1. Pd13Ge2 (space group C2/m): r²SCAN, from the optical spectrum plasma energy of the free electrons 3.65 eV
2. YHfNi (space group Cmcm), wavelength: 633, thickness: 10: r²SCAN+rVV10, from the optical spectrum plasma energy of the free electrons 3.03 eV
3. Zr2ZnN (space group P6_3/mmc): r²SCAN, from the optical spectrum plasma energy of the free electrons 3.81 eV
4. Sc2SbTe (space group R-3m): r²SCAN, from the optical spectrum plasma energy of the free electrons 4.05 eV
5. Y5GaSn2 (space group I4/mcm): r²SCAN, from the optical spectrum plasma energy of the free electrons 1.87 eV
6. TmZn3 (space group Pnma): r²SCAN, from the optical spectrum plasma energy of the free electrons 3.99 eV
7. TaAu4 (space group I4/m): r²SCAN, from the optical spectrum plasma energy of the free electrons 4.18 eV
8. TiTaSi (space group Fmmm): r²SCAN, from the optical spectrum plasma energy of the free electrons 3.78 eV
9. La2Pd4GaGe3 (space group P-4m2): r²SCAN, from the optical spectrum plasma energy of the free electrons 4.29 eV
10. Pm4HgS2 (space group P6_3/mmc): r²SCAN+rVV10, from the optical spectrum plasma energy of the free electrons 2.22 eV
11. Sc2BiSe (space group R-3m): r²SCAN+rVV10, from the optical spectrum plasma energy of the free electrons 3.70 eV
12. Zr2Al3 (space group Fdd2): r²SCAN, from the optical spectrum plasma energy of the free electrons 3.17 eV
13. Zr7N8 (space group P-1): r²SCAN, from the optical spectrum plasma energy of the free electrons 4.50 eV
14. Ba2InPb (space group Amm2): r²SCAN+rVV10, from the optical spectrum plasma energy of the free electrons 1.74 eV
15. Sc6Ni2Cd (space group Immm), wavelength: 267, thickness: 10: r²SCAN, from the optical spectrum plasma energy of the free electrons 1.50 eV
16. La3InC (space group Pm-3m), wavelength: 555, thickness: 200: PBEsol, from the optical spectrum plasma energy of the free electrons 2.85 eV
17. Sr4Rh (space group Cmce): r²SCAN, from the optical spectrum plasma energy of the free electrons 2.58 eV
18. BaCu (space group P6_3/mmc), wavelength: 633, thickness: 10: r²SCAN+rVV10, from the optical spectrum plasma energy of the free electrons 2.88 eV
19. Sc3Ir2Cu (space group P-3m1): r²SCAN, from the optical spectrum plasma energy of the free electrons 4.81 eV
20. Y2AuAl (space group Fm-3m): r²SCAN, from the optical spectrum plasma energy of the free electrons 4.11 eV
21. FeB (space group Cmcm): r²SCAN, from the optical spectrum plasma energy of the free electrons 5.47 eV
22. La2SnO2 (space group I4/mmm): r²SCAN, from the optical spectrum plasma energy of the free electrons 4.04 eV
23. La3Cr2N6 (space group I4/mmm): r²SCAN, from the optical spectrum plasma energy of the free electrons 2.68 eV
24. NaCd4O5 (space group Immm): r²SCAN+rVV10, from the optical spectrum plasma energy of the free electrons 2.24 eV